Calculated properties

gaseous Mo(OC6H5)(N(CH3)2)3; r2SCAN-D4//ωB97X-D3(BJ); singlet–triplet gap (E$_T$ − E$_S$): 12.5 kJ mol⁻¹